Simulation summary

We ran r2SCAN on Sc6AlBi2 (space group P-62m, hexagonal) and found that its real part of the dielectric function at 633 nm is 1.1 and its imaginary part of the dielectric constant at a wavelength of 633 nm is 17.

We ran r2SCAN on Mg5Ag4Ga4 (space group I4/m) and found that its real part of the dielectric function at 633 nm is -27 and its imaginary part of the dielectric constant at a wavelength of 633 nm is 23.

We ran r2SCAN on BaAuGa (space group P-6m2, hexagonal) and found that its real part of the dielectric function at 633 nm is -6.4 and its imaginary part of the dielectric constant at a wavelength of 633 nm is 11.

We ran r²SCAN+rVV10 on Ac2Ni2Se (space group R-3m, rhombohedral) and found that its real part of the dielectric function at 633 nm is 1.6 and its imaginary part of the dielectric constant at a wavelength of 633 nm is 11.

When Nb13Ru3 (space group Amm2, orthorhombic) is calculated with r2SCAN, the real part of the dielectric function at 633 nm is -8.5 and the imaginary part of the dielectric constant at a wavelength of 633 nm is 30.

When La2MgPd5 (space group I4mm, tetragonal) is calculated with r2SCAN, the real part of the dielectric function at 633 nm is -0.65 and the imaginary part of the dielectric constant at a wavelength of 633 nm is 14.

When YIr2Al5 (space group Immm, orthorhombic) is calculated with r2SCAN, the real part of the dielectric function at 633 nm is -4.7 and the imaginary part of the dielectric constant at a wavelength of 633 nm is 21.

We ran r2SCAN on Ba2Sr3Si7 (space group P-62m, hexagonal) and found that its real part of the dielectric function at 633 nm is 10 and its imaginary part of the dielectric constant at a wavelength of 633 nm is 8.3.

We ran r2SCAN on Y3Zn3Al (space group C2/m, monoclinic) and found that its real part of the dielectric function at 633 nm is -6.5 and its imaginary part of the dielectric constant at a wavelength of 633 nm is 12.

We ran r2SCAN on FeCoIr3 (space group R3m) and found that its real part of the dielectric function at 633 nm is -21 and its imaginary part of the dielectric constant at a wavelength of 633 nm is 30.

We ran r2SCAN on Y4Mg (space group R-3m, rhombohedral) and found that its real part of the dielectric function at 633 nm is -4.7 and its imaginary part of the dielectric constant at a wavelength of 633 nm is 19.

When MnCo3C (space group Pm-3m, cubic) is calculated with r2SCAN, the real part of the dielectric function at 633 nm is 11 and the imaginary part of the dielectric constant at a wavelength of 633 nm is 23.